First-principles data

Calculations on Zr on Mg's site in MgO (Fm-3m) (in its lowest form at each charge) with DD-r²SCAN (remark: not checked against measurements) yield a relaxation volume in charge state +1 with the Fermi level at the valence band maximum of 9.6 Å³ and a relaxation volume for q = +1, EF at the CBM of 20.0 Å³.

With HSE06 hybrid DFT, we obtain for tungsten at an interstitial site in monoclinic HfO2 (P21/c, monoclinic) (in the lowest form on its migration path) (remark: a rival form or path lies close; not checked against measurements) a relaxation volume in charge state +2 with the Fermi level at the valence band maximum of 13.5 Å³ and a relaxation volume for q = +2, EF at the CBM of 13.6 Å³.